formula & system & theory & remark & s-orbital spin population in the atom's PAW sphere [electrons] \\
\hline
amorphous InGaZnO4 & H atom (neighbours Zn at 1.66 Å (which has 3 O), Zn at 1.81 Å (3 O); nearest O at 2.27 and 2.46 Å) at an O vacancy with one H 2.5 Å away (charge 0; as H on metal; the missing O was bonded to 2 In and 2 Zn; the metals nearest to the vacant site are In at 2.3 Å, Zn at 2.4 Å, Zn at 2.4 Å, In at 2.8 Å and Zn at 2.9 Å) & HSE06 on r2SCAN geometries & a learned potential made the glass; it may ionize in a larger cell; this form is never the stable one in HSE06 & 0.004 \\